Simulation summary

According to HSE, Sr2RuNbO6 in I4/m (+1.5% biaxial strain in the (001) plane) has a largest spin moment on one atom of 0.664 μB.

At the PBE+U level, SrCo2Nb2O9 in Cmc21, orthorhombic shows a largest spin moment on one atom of 2.910 μB.

According to GGA-PBEsol, La2ScFeO6 in R-3 (at 5 GPa) has a largest spin moment on one atom of 0.913 μB.

At the PBEsol+U level, CuZnSn4O10 in Amm2 shows a largest spin moment on one atom of 0.713 μB.

At the r²SCAN level, TlNi3F7 in Imma, orthorhombic shows a largest spin moment on one atom of 1.770 μB.

At the r²SCAN level, CsCoNO4 in Pna21, orthorhombic shows a largest spin moment on one atom of 2.610 μB.

At the optB88-vdW level, MnNi in Amm2 shows a largest spin moment on one atom of 2.313 μB.

At the PBE+U level, GdAu6In6 in C2/m, monoclinic shows a largest spin moment on one atom of 6.990 μB.

According to GGA-PBEsol, Cr2FeCoO6 in R3, rhombohedral has a largest spin moment on one atom of 3.410 μB.

At the GGA-PBEsol level, MnAs2O4 in P42/mbc, tetragonal (remark: not the ground state) shows a largest spin moment on one atom of 4.403 μB.

At the PBE+U level, LiCuMnO2 in Pnma, orthorhombic shows a largest spin moment on one atom of 4.220 μB.

At the GGA-PBE level, Mn2SSe in P21/m, monoclinic shows a largest spin moment on one atom of 4.146 μB.